Calculated properties

compound	symmetry	system	functional	remark	ΔE$_f$ [eV]
Au$_3$Ca$_4$Sb	I4/mmm	neutral Au monovacancy (14-fold site), 32-atom cell, from the pure elements	HSE06	doubtful: it includes the strain energy of another functional's geometry	0.94
NbTa$_3$VC$_5$	R3m	neutral vanadium antisite on the Nb site, 40-atom cell, from the pure elements	PBEsol	-	0.48
AuSbTe$_2$	Cmmm	neutral native Au interstitial, 32-atom cell, from the pure elements	HSE06	doubtful: it includes the strain energy of another functional's geometry	1.11
Tm$_2$Ba$_3$O$_5$Cl$_2$	I4/mmm	neutral Ba monovacancy (12-fold site), 24-atom cell, from the pure elements	PBEsol	-	6.49
SnZnSeTe	Cm	neutral Te vacancy, 36-atom cell, from the pure elements	PET-OMat-S (machine-learned potential)	doubtful: it includes the strain energy of another functional's geometry	0.86
In$_2$ZnGeO$_6$	R3	neutral interstitial Cu, 40-atom cell, from the pure elements	PBEsol	-	3.48
Al$_2$Y$_3$	P4/mbm	neutral Al monovacancy, 30-atom cell, Y-rich	r2SCAN	-	0.81
In$_3$Ti$_5$	Cmmm	neutral In monovacancy (next to 2 In and 10 Ti), 32-atom cell, In-rich	LDA	doubtful: it includes the strain energy of another functional's geometry	3.16
Al$_2$PtCo$_2$IrTi$_2$	P$\bar{4}$m2	neutral Ir monovacancy, 32-atom cell, from the pure elements	r2SCAN	doubtful	3.29
Ir$_6$FeW	P4/mmm	neutral Ir monovacancy (site 1 of 2), 32-atom cell, from the pure elements	MACE-MPA-0 (machine-learned potential)	-	2.65
NaSr2InBr6	R3	neutral Sr vacancy (site 2 of 2), 30-atom cell, from the pure elements	LDA	doubtful: a reported test of magnetic order or of stability may not show what is said of it	5.48
InAlPSb	R3m	neutral P vacancy (next to 3 Al and 1 In), 32-atom cell, from the pure elements	r²SCAN+D3(BJ)-ATM	doubtful	2.15
InGaAl3As5	Cm	neutral As vacancy (site 2 of 5), 30-atom cell, from the pure elements	PBEsol	-	3.76
GaTl$_2$LiF$_6$	P$\bar{3}$m1	neutral native Li interstitial, 30-atom cell, from the pure elements	HSE06	doubtful: it includes the strain energy of another functional's geometry	0.69
Mo$_2$CaO$_4$	Cmcm	neutral Ca monovacancy, 42-atom cell, from the pure elements	OFR2	doubtful: it includes the strain energy of another functional's geometry	2.66
PtLaGe$_2$	P2$_1$/m	neutral Pt monovacancy, 32-atom cell, from the pure elements	r2SCAN	-	2.56
AlGa$_2$Co$_3$	P4/mmm	neutral interstitial N, 24-atom cell, from the pure elements	PBEsol	-	2.11
ordered PbSe$_{0.25}$Te$_{0.75}$	C2/m	neutral Te monovacancy (site 1 of 3), 48-atom cell, from the pure elements	HSE06	doubtful: it includes the strain energy of another functional's geometry	2.34
V$_{10}$Ge$_7$	P$\bar{3}$1m	neutral native Ge interstitial, 34-atom cell, V-rich	r²SCAN+SOC	-	1.97
Cu$_2$Co$_3$Ru	Amm2	neutral Co monovacancy (next to 4 Co, 4 Cu and 4 Ru), 36-atom cell, from the pure elements	SevenNet-l3i5 (machine-learned potential)	-	0.89
SrAg6Sn2	P4/mmm	neutral Sr vacancy, 36-atom cell, from the pure elements	PET-OMAD-S (machine-learned potential)	-	3.01
ZrLa$_6$O$_{12}$	R$\bar{3}$	neutral interstitial Cu, 38-atom cell, from the pure elements	HSE06	doubtful: it includes the strain energy of another functional's geometry	-4.71
Ga$_6$InSb$_7$	R3m	neutral In antisite on the Sb site (site 3 of 7), 42-atom cell, from the pure elements	PET-OMAD-S+D3(BJ) (machine-learned potential)	-	1.44
Zn$_9$Pt$_2$Y$_3$	C2/m	neutral Pt antisite on the Zn site (5-fold site), 28-atom cell, from the pure elements	MACE-MPA-0 (machine-learned potential)	-	-1.15
Ru$_2$Ti$_3$	P4/mmm	neutral Ru antisite on the Ti site (site 2 of 4), 40-atom cell, Ru-rich	BEEF-vdW	doubtful: it includes the strain energy of another functional's geometry	-2.06
Al$_5$Co$_4$Ir	Cmmm	neutral Al monovacancy (next to 6 Al and 8 Co), 40-atom cell, from the pure elements	r2SCAN	doubtful: it includes the strain energy of another functional's geometry	3.43
In6NP4As	R3	neutral In vacancy (site 4 of 4), 24-atom cell, from the pure elements	r²SCAN+rVV10	-	4.64
GaPd$_3$Ca$_2$	R$\bar{3}$m	neutral Ga antisite on the Pd site, 24-atom cell, from the pure elements	HSE06	doubtful: it includes the strain energy of another functional's geometry	0.85
Pd4AuZn5	P4/mmm	neutral Zn-on-Au antisite, 40-atom cell, from the pure elements	PBEsol	-	0.30
Sn$_2$Ni$_3$Sc$_2$	R3m	neutral Ni monovacancy (8-fold site), 28-atom cell, from the pure elements	HSE06	doubtful: it includes the strain energy of another functional's geometry	1.10
AgCs$_2$Cl$_7$	C2/m	neutral Cl monovacancy (4-fold site), 30-atom cell, from the pure elements	r2SCAN	-	1.13
Mg2Zn3Se4Te	R3m	neutral Te-on-Se antisite (site 4 of 4), 40-atom cell, from the pure elements	r2SCAN	-	1.05